Computed values

| Formula | Symmetry | System | experimental value | Functional | Result |
|---|---|---|---|---|---|
| NiCrS2Cl | Pnma | - | - | r²SCAN | energy of formation -0.9 eV per atom |
| GeO6TeTl2 | P-31c | spin-restricted | - | r2SCAN+rVV10 | density 7.16 g/cm³; cohesive energy 4.17 eV/atom |
| Au2F15V2 | C2/m | - | - | r2SCAN+U | volume 17 Å³ per atom |
| Al3Fe | P42/mnm | compare: mixture | Al3Fe (C2/m): formation enthalpy = -25 kcal/mol (298 K) | LDA | volume in LDA 14.84 Å³ per atom; formation energy in LDA -0.352 eV per atom |